DFT results

Calculations on substitutional B neighboring substitutional S in diamond (carbon) (charge 0, spin 1/2, about Cs symmetry, nucleus: S with 3 C at 1.70 to 1.76 Å and 1 B at 1.72 Å, part of the defect and with the most spin) with DD-PBE0 on HSE06 geometries (remark: the isotropic part lacks core polarization) yield an isotropic hyperfine parameter a for ³³S of 74.8 MHz and an anisotropic ³³S hyperfine parameter b (A∥ = a + 2b) of 27.5 MHz.